According to PBEsol, the (001) surface of ZrPd2Cu (Pmmn) (9.7 Å film) has a work function φ of 3.9 eV.
At the HSE06 level, the (110) facet of NaLi2Sb (Fm-3m, cubic) (d_slab = 21.5 Å) shows a surface energy per unit area of 0.5 J/m2.
At the r²SCAN level, V substituting for Ti in Ti2PtNiCu2Al2 (P-4m2) (1 in 8) shows a substitution energy E_sub of 1.0 eV.
At the PET-OMAD-S (machine-learned potential) level, boron at the sulfur position in sulphotsumoite (Bi3Te2S) (1 of 6 replaced) (remark: doubtful: it includes the strain energy of another functional's geometry) shows a substitution energy E_sub of 4.1 eV.
At the LDA level, an ultrathin sheet of Ca2MnBr6 (C2/m, monoclinic) (1 monolayer) shows a total magnetic moment per atom of 0.6 μB/atom.
At the HSE12s+SOC level, the (110) surface of TiNi2Sn (Fm-3m) (6.4 Å film) (remark: doubtful: it includes the strain energy of another functional's geometry) shows a surface energy per unit area of 1.8 J/m2.
At the BEEF-vdW level, the (010) facet of ordered Sc0.4In0.4Ga0.2N (Immm, orthorhombic) (d_slab = 9.1 Å) shows a calculated bandgap of 0.8 eV.
According to HSE06+D3(BJ), BiSbSe3 (Pmn21, orthorhombic) has a calculated bandgap of 1.2 eV.
According to optB88-vdW, the (001) facet of YAuSi (Pnma, orthorhombic) (d_slab = 15.4 Å) (remark: doubtful: it includes the strain energy of another functional's geometry) has a surface energy per unit area of 1.7 J/m2.
At the PET-OMat-S (machine-learned potential) level, a neutral Pt-on-Cu antisite (next to 3 Al, 6 Cu and 3 Pt) in PtCu3Al (R3m) (35-atom cell, from the pure elements) shows a formation enthalpy of -0.8 eV.
According to MS2, ordered Mg0.75Hg0.25Te0.75Se0.25 (R3m, rhombohedral) (remark: doubtful: it includes the strain energy of another functional's geometry) has a Mg3HgTe4–Mg3HgSe4 mixing energy (P-43m endmembers as reference) of 9.265 meV per atom.
At the vdW-DF3-opt2 level, the (010) facet of YWB4 (Pbam, orthorhombic) (d_slab = 17.4 Å) (remark: doubtful: it includes the strain energy of another functional's geometry) shows a surface energy per unit area of 2.9 J/m2.
At the HSE06 level, the (100) surface of Cs4Cl3Br (I4/mmm) (3.5 Å film) shows a conduction band minimum below the vacuum level of 1.1 eV.
At the PET-OMAD-S (machine-learned potential) level, the (100) facet of RbHS (Cmcm, orthorhombic) (d_slab = 7.3 Å) shows a surface energy per unit area of 0.2 J/m2.
At the LDA level, a neutral selenium vacancy in AgAlSe2 (R-3m, rhombohedral) (28-atom cell, μi = μi(pure element)) (remark: doubtful: it includes the strain energy of another functional's geometry) shows a formation enthalpy of 2.7 eV.
According to r²SCAN-L, a neutral Zr vacancy (site 1 of 3) in Zr5TaZn4 (P4/mmm) (40-atom cell) has an electronic density of states near the Fermi level (within about 0.4 eV) of 0.901 states/eV per atom.
At the HSE06 level, the (010) facet of VNbO4 (Pbcn, orthorhombic) (d_slab = 5.7 Å) shows a total magnetic moment per atom of 0.3 μB/atom.
According to HSE06, Y2GeMoO8 (I-4, tetragonal) has a calculated largest gap near EF of 3.886 eV and a calculated ε(lowest unoccupied) − ε(highest occupied) of 3.886 eV.
At the PBEsol level, Mn substituting for Ir in NiAs-type IrSn (P63/mmc) (5.56% Mn) shows an electronic density of states near the Fermi level (within about 0.4 eV) of 0.478 states/eV per atom, a DOS spin polarization near EF of -7.65 %, a cell spin magnetic moment of 3.489 Bohr magnetons and a maximum local spin moment of 3.368 Bohr magnetons.
According to HSE06, gold at the gallium position in α-CuGaO2 (doped with 25% gold) has a cell parameter along the c axis of 17.07 Å, a mean distance between the dopant and its 6 nearest neighbours of 2.189 Å and a ΔV/V (per-atom volumes) of 7.104 %.
At the LDA level, silicon at the gallium position in Ni3Zn3Ga (R-3m, rhombohedral) (1 of 4 replaced) shows an electronic density of states near the Fermi level (within about 0.4 eV) of 0.452 states/eV per atom.
At the r²SCAN level, gold at the copper position (site 1 of 2) in Co11Cu3 (P-6m2, hexagonal) (doped with 16.7% gold) shows a lattice parameter a of 2.505 Å, a cell parameter along the c axis of 28.82 Å, a mean distance between the dopant and its 12 nearest neighbours of 2.663 Å and a ΔV/V (per-atom volumes) of 2.882 %.
At the HISS+SOC level, the (110) facet of RuRhZnSn (F-43m, cubic) (d_slab = 8.7 Å) (remark: doubtful: it includes the strain energy of another functional's geometry) shows a surface energy per unit area of 1.9 J/m2.
At the r²SCAN level, arsenic at the sulfur position (4-fold site) in BaCo2S3 (Cmcm, orthorhombic) (1 of 12 replaced) shows an electronic density of states near the Fermi level (within about 0.4 eV) of 0.546 states/eV per atom, a DOS spin polarization near EF of -14.36 %, a cell spin magnetic moment of 12.73 Bohr magnetons and a maximum local spin moment of 1.386 Bohr magnetons.
At the PET-OMat-S (machine-learned potential) level, LuMnRuSi2 (I-4m2) shows a compression modulus of 145 GPa.
According to r²SCAN+rVV10, a substitutional copper atom in alpha-Cr (1 of 32 replaced) has an electronic density of states near the Fermi level (within about 0.4 eV) of 0.682 states/eV per atom.
At the HSEsol+SOC level, the (110) surface of WRu2Si (P4/mmm) (4.0 Å film) (remark: doubtful: it includes the strain energy of another functional's geometry) shows a surface energy per unit area of 3.2 J/m2.
According to PET-OMAD-S (machine-learned potential), La3Pt4Zn2Cd2 (Imm2) has an E_form of -0.8 eV/atom.
According to PBEsol, a thin film exposing the (10-10) face of Zr2CoGa3 (film thickness ~9 Å, plane indexed on the ordered lattice) has an electronic density of states near the Fermi level (within about 0.2 eV) of 0.904 states/eV per atom.
According to r²SCAN+SOC, Sc substituting for Mo in TaMoSi2C4 (P3m1) (1 in 4) has an electronic density of states near the Fermi level (within about 0.4 eV) of 0.332 states/eV per atom.
At the PET-OMAD-S (machine-learned potential) level, RbSrSb (P4/nmm, tetragonal) shows a Hill shear modulus of 6.73 GPa, a polycrystalline Young's modulus (Hill) of 17.71 GPa, a C11 of 29.60 GPa, a C12 of 3.67 GPa, a C13 of 12.93 GPa and a C33 of 26.65 GPa.
At the HSE06 level, Co substituting for Mn in θ-MnN (I4/mmm) (1 in 16) shows an electronic density of states near the Fermi level (within about 0.4 eV) of 0.172 states/eV per atom, a DOS spin polarization near EF of 16.31 %, a cell spin magnetic moment of 2.747 Bohr magnetons and a maximum local spin moment of 4.077 Bohr magnetons.